{"compound": "α-cristobalite SiO2(101) surface with 4.9 single silanol groups per nm²", "system": "band of the bend of OH bonded to Mo (one mode per cell) at the reacting site after the step O-MoCl4* + H2O + H2O → O-MoCl3(OH)* + HCl + H2O (earlier: MoCl5 binds at O-H and loses Cl as HCl), cell covering 1.6 square nanometres", "method": "rev-vdW-DF2", "remark": "not checked against measurements; the product may have lower forms", "I_IR per cell (E ⊥ surface) [km/mol]": 28}